First-principles data

crystal  system  theory  remark  shortest Si–N bond length [Å]  longest Si–N bond length [Å]  interatomic distance of the Si-O bond (substrate to adsorbate) [Å]
β-Si3N4(0001) with 6.0 Si-H and 6.0 NH per nm²  surface Si atom (bonded to 3 N, and to O of the adsorbate; 0.1 Å below the adsorbate-free surface's top heavy atom) beside reacted atomic O (turned into OH (with H from the slab, on Si)), coverage = 0.67/nm2  r2SCAN+rVV10  other products may be lower  1.71  1.74  1.64